Computed values

AM05 predicts that orthorhombic CuAu7 (Cmmm) has a mean density of states in a window of roughly ±0.2 eV centred on EF of 0.270 states/eV per atom.

DFT-LDA gives ScW5 (C2/m) a mean density of states in a window of roughly ±0.2 eV centred on EF of 0.669 states/eV per atom.

DFT-LDA predicts that TiNbPd8 (P4/m) (at 2 GPa) has a mean density of states in a window of roughly ±0.2 eV centred on EF of 0.915 states/eV per atom.

GGA-PBEsol predicts that tetragonal CoV8 (I4/mmm) has a mean density of states in a window of roughly ±0.2 eV centred on EF of 1.121 states/eV per atom.

MS-PBEl predicts that trigonal Ga6Au3Pd (P3m1) (at 12 GPa) has a mean density of states in a window of roughly ±0.2 eV centred on EF of 0.269 states/eV per atom.

WC gives YPo (Fm-3m) a mean density of states in a window of roughly ±0.2 eV centred on EF of 0.645 states/eV per atom and a Fermi-surface average of vF of 7.135 10⁵ m/s.

GGA-PBEsol gives tetragonal Zn5Co4Fe (P4/mmm) (remark: doubtful: it relaxed to a cell whose proportions differ from the given one's by over 8%) a mean density of states in a window of roughly ±0.2 eV centred on EF of 1.386 states/eV per atom, a spin polarization near EF of -76.66 % and a largest single-site spin moment (m_max) of 2.333 μB.

r²SCAN predicts that tetragonal BiCuAg (I4/mmm) has a mean density of states in a window of roughly ±0.2 eV centred on EF of 0.410 states/eV per atom.

DFT-LDA predicts that PuGa (I4/mmm) (+0.75% uniaxial strain along [110]) (remark: doubtful: it relaxed to a cell whose proportions differ from the given one's by over 8%) has a mean density of states in a window of roughly ±0.2 eV centred on EF of 1.926 states/eV per atom, a spin polarization near EF of 59.26 %, a largest single-site spin moment (m_max) of 4.602 μB, an E(ε) − E(0) of 0.365 meV atom⁻¹ and a σ_uniaxial (tensile > 0) of 0.684 GPa.

r²SCAN-L predicts that C15 Co2Zr (+1% (001) biaxial strain) has a mean density of states in a window of roughly ±0.2 eV centred on EF of 1.304 states/eV per atom, an E(ε) − E(0) of 2.212 meV atom⁻¹ and a mean in-plane stress σ∥ (positive = tensile) of 2.866 GPa.

GGA-PBEsol gives W2NbGe2 (P4/mbm) a mean density of states in a window of roughly ±0.2 eV centred on EF of 0.708 states/eV per atom, a Voigt–Reuss–Hill shear modulus of 72.03 GPa, a Young's modulus E in the Hill approximation of 194.5 GPa, a stiffness matrix element C11 of 267.0 GPa, a stiffness matrix element C12 of 189.6 GPa and a stiffness matrix element C13 of 186.3 GPa.

HSE gives UCoGa5 (P4/mmm) a mean density of states in a window of roughly ±0.2 eV centred on EF of 0.297 states/eV per atom.

TM gives Au2AgPd2Zn2 (C2/m) a mean density of states in a window of roughly ±0.2 eV centred on EF of 0.295 states/eV per atom.

DFT-LDA predicts that TaSe2 (R-3m) (on the lattice of TaS2) has a mean density of states in a window of roughly ±0.2 eV centred on EF of 0.494 states/eV per atom.

HSE12s predicts that hexagonal PdTiGe (P-62m) (under uniaxial strain of +1.6% in the [0001] direction) has a mean density of states in a window of roughly ±0.2 eV centred on EF of 0.253 states/eV per atom, an E(ε) − E(0) of 1.585 meV atom⁻¹ and a σ_uniaxial (tensile > 0) of 1.984 GPa.

TASK gives cubic Zn4NbMn (F-43m) (in the TiNbZn4 lattice) a mean density of states in a window of roughly ±0.2 eV centred on EF of 0.245 states/eV per atom, a spin polarization near EF of 37.73 % and a largest single-site spin moment (m_max) of 3.952 μB.

HSE gives orthorhombic ruthenium monophosphide (Immm) a mean density of states in a window of roughly ±0.2 eV centred on EF of 0.261 states/eV per atom, a Fermi-surface average of vF of 7.022 10⁵ m/s, a Voigt–Reuss–Hill shear modulus of 37.89 GPa, a Young's modulus E in the Hill approximation of 108.0 GPa, a Poisson's ratio (Voigt–Reuss–Hill average) of 0.425 and a longitudinal wave velocity of the polycrystalline aggregate of 5.958 km/s.

DFT-LDA gives tetragonal CoTi (P4/mmm) (in the TiIr lattice) a mean density of states in a window of roughly ±0.2 eV centred on EF of 1.375 states/eV per atom, a Fermi-surface average of vF of 2.735 10⁵ m/s and a largest single-site spin moment (m_max) of 0.000 μB.

r²SCAN-L predicts that orthorhombic CoTaHf2Si4 (Pmm2) has a mean density of states in a window of roughly ±0.2 eV centred on EF of 0.497 states/eV per atom.

SCAN predicts that La2Ni4ZnGa3 (P-4m2) has a mean density of states in a window of roughly ±0.2 eV centred on EF of 0.784 states/eV per atom.

rev-vdW-DF2 gives trigonal Ge3S2Se2Te2 (P3m1) a mean density of states in a window of roughly ±0.2 eV centred on EF of 0.501 states/eV per atom.

HSE gives CsCd4Bi3 (P4/mmm) (+2.4% uniaxial strain along [110], other dimensions held) a mean density of states in a window of roughly ±0.2 eV centred on EF of 0.076 states/eV per atom.

rev-vdW-DF2 gives tetragonal InV3 (P4/mmm) (in the Nb3In lattice) a mean density of states in a window of roughly ±0.2 eV centred on EF of 1.454 states/eV per atom and a Fermi-surface average of vF of 1.664 10⁵ m/s.

r²SCAN gives In4Bi (P-3m1) (+3.6% shear strain between [0001] and [11-20]) a mean density of states in a window of roughly ±0.2 eV centred on EF of 0.408 states/eV per atom, an E(ε) − E(0) of 1.238 meV atom⁻¹ and a shear stress τ of 0.356 GPa.